{"formula": "MgTiCu₄", "sg": "P4/mmm, No. 123", "xc": "r2SCAN", "atomic volume [Å^3/atom]": 13.5}
{"formula": "BaCo2AsP", "sg": "I4mm", "xc": "r2SCAN", "mean Bader charge on barium atoms [e]": 1.30, "mean Bader charge on cobalt atoms [e]": 0.13, "mean Bader charge on arsenic atoms [e]": -0.73, "mean Bader charge on phosphorus atoms [e]": -0.82}
{"formula": "Cd₂P₂O₇·2H₂O", "sg": "P1̄, No. 2", "xc": "r2SCAN", "electron effective mass for density of states calculations [mₑ]": 0.47, "effective density of states in the conduction band at 300 K [cm^-3]": 8.1e+18, "energy distance from the lowest conduction band to the next [eV]": 2.11, "hole effective mass mh* [mₑ]": 13, "density-of-states mass md* for holes [mₑ]": 12, "valence band effective density of states Nv at 300 K [cm^-3]": 1e+21}
{"formula": "La₂AgIn₃", "sg": "Cm, No. 8", "xc": "r2SCAN", "elastic modulus c46 [GPa]": 3.1}
{"formula": "Cs2PbAt2Cl2", "sg": "I4/mmm", "xc": "r2SCAN shifted to the HSE06 gap + spin-orbit coupling", "index of refraction at 589 nm for light polarized perpendicular to the c-axis": 2.07, "c-axis refractive index at 589 nm": 2.69}
{"formula": "CaBi2O4", "sg": "C2/m", "xc": "r2SCAN", "electric field gradient Vzz at Ca [×10²¹ V/m²]": 4.75, "EFG asymmetry (Ca)": 0.71, "absolute value of eQV_zz/h at the calcium nucleus [MHz]": 4.68, "maximum calcium nuclear quadrupole resonance (NQR) frequency [MHz]": 0.950, "electric field gradient Vzz at Bi [×10²¹ V/m²]": -56.6, "EFG asymmetry (Bi)": 0.33}
{"formula": "SrHfGeO₅", "sg": "C2/c, No. 15", "xc": "r2SCAN", "number of electrons in occupied 2p states per O atom": 5.1, "oxygen 2p band centre (filled states only, valence band top at zero) [eV]": -2.01}
{"formula": "YAg₂SnS₄", "sg": "I4̄m2, No. 119", "xc": "r2SCAN", "Fermi-level density of states g(EF) in the presence of SOC [per eV per atom]": 0.24}